Simulation summary

Calculations on NaAsSe2 (Cc) with r²SCAN yield an electronic permittivity by r2SCAN of 6.56. With r²SCAN, we obtain for GeHPO3·H2O (P1) an electronic permittivity by r2SCAN of 2.82. Calculations on K5Br7 (C2/m) with r²SCAN yield an electronic permittivity by r2SCAN of 2.65. With r²SCAN, we obtain for mercury(I) tellurite (Pma2) an electronic permittivity by r2SCAN of 4.99. Calculations on Gd2S3-type Y2O3 (Pnma) with r²SCAN yield an electronic permittivity by r2SCAN of 4.39. In experiments on Y2O3 (Ia-3), the electronic permittivity is 3.7 (square of refractive index). With r²SCAN, we obtain for germanium diarsenide (Pnma) an electronic permittivity by r2SCAN of 15.60. Calculations on cinnabar (mercuric sulfide) (P3_121) with r²SCAN yield an electronic permittivity by r2SCAN of 7.65. In experiments on it, the electronic permittivity is 6.25 (α, in the basal plane). With r²SCAN, we obtain for Cs2ThCl6 (P-3m1) an electronic permittivity by r2SCAN of 2.83. Calculations on Sr2RuH6 (Fm-3m) with r²SCAN yield an electronic permittivity by r2SCAN of 4.03. Calculations on LiSr2(BO3)F2 (P-42_1m) with r²SCAN yield an electronic permittivity by r2SCAN of 2.73. Calculations on Ag3Ir(CN)6 (Cm) with r²SCAN yield an electronic permittivity by r2SCAN of 2.90. With r²SCAN, we obtain for SrSn3F8 (P4mm) an electronic permittivity by r2SCAN of 3.56.